{"formula": "silver sulfobromide (Ag3SBr)", "sg": "No. 5", "case": "no spin", "xc": "r2SCANh", "formation enthalpy [eV/atom]": -0.29}
{"formula": "Ti12GeW2O32", "sg": "No. 69", "xc": "r2SCAN+rVV10", "formation enthalpy [eV/atom]": -3.08}
{"formula": "Cd4TaNb3O14", "sg": "R-3m", "xc": "r2SCAN", "formation enthalpy [eV/atom]": -2.39}
{"formula": "Sn5Ni2", "sg": "No. 129", "xc": "r2SCAN", "formation enthalpy [eV/atom]": -0.09}
{"formula": "LiRbO", "sg": "No. 62", "xc": "r2SCAN", "formation enthalpy [eV/atom]": -1.52}
{"formula": "Cs6Ta5NbBrF35", "sg": "P1", "xc": "r2SCAN+rVV10", "formation enthalpy [eV/atom]": -3.47}
{"formula": "RhNi3", "sg": "No. 221", "xc": "r2SCAN", "formation enthalpy [eV/atom]": 0.01}
{"formula": "scandium monoselenide (ScSe)", "sg": "No. 160", "xc": "r2SCAN", "formation enthalpy [eV/atom]": -1.79}